DFT results

polar o-phase (Pca21) ZrO2 (011) film with 12 layers of metal ions and vacuum on both sides, polar axis c, with 1 × (F⁻ added on the positive face and O replaced by F on the negative face) per 38 Å² cell / r2SCAN on r2SCAN+rVV10 geometries (remark: not checked against measurements; the bare film is only metastable) / energy change relative to the clean slab per surface charge pair added, with HF uptake and H2O release (negative if favourable): -4.744 eV